DFT results

Task: estimate the SevenNet-l3i5+D3(BJ) (machine-learned potential) result for ordered InP0.2As0.8 (space group I-4m2) (+2.4% (001) biaxial strain).
Answer: atomic volume 28.6 Å^3/atom

Q: What does r²SCAN give for CaY2SnO6 (space group R3) (+1.5% (10-10) biaxial strain)?
A: The atomic volume is 14.1 Å^3/atom.